First-principles data

Compound, Symmetry, Case, Functional, Remark, Result
Mg4AuCu3, P4/mmm, -, r²SCAN+SOC, -, heat of formation -0.21 eV per atom
ordered Hf0.8Ti0.2S1.2Se0.8, P3m1, "under uniaxial strain of +1% in the [1-100] direction, other dimensions fixed", HSE06+D3(BJ), -, calculated energy gap 0.88 eV
InGaOSe2, Cc, -, r2SCAN, doubtful: it relaxed to a cell whose proportions differ from the given one's by over 8%, heat of formation -0.91 eV per atom
Be4Se3O, P-43m, -, r2SCAN, -, hole effective mass mh* harmonically averaged over directions 0.473 m₀; highest Γ-point phonon frequency of the simulation cell 657.1 1/cm; formation energy referenced to the F-43m phases of BeSe and BeO 283.3 meV/atom
Mg3ZnO4, C2/m, -, mTASK, -, calculated energy gap 5.36 eV
ordered Ga0.25Al0.75As, Pmm2, -, PET-MAD-S 1.6 (machine-learned potential), -, average volume per atom 22.9 Å³ per atom
Sc2SbTe, P-6m2, -, r2SCAN, -, crystal density 5.431 g/cm³; mean nearest-neighbour distance 2.946 Å; unit cell dimension a 4.184 Å; unit-cell edge length c 6.843 Å; average Te-site bond length (6 nearest neighbors) 2.990 Å
Co2Ni2GeTi, P4mm, -, PBEsol, -, calculated energy gap 0.00 eV
Pt3Zn5, Cmmm, -, r2SCAN, -, DOS within ~0.2 eV of EF 0.243 states/eV per atom
MgLaLuSiO6, R3, -, r2SCAN, -, heat of formation -3.38 eV per atom
ordered K0.5Rb0.5ClF, Cmcm, -, HSE03, -, average volume per atom 24.4 Å³ per atom
LaPtSi, I41md, "-1.5% biaxial strain in the (001) plane, other dimensions held", r2SCAN, without LO-TO splitting, maximum zone-center phonon frequency (no LO-TO splitting) 342 1/cm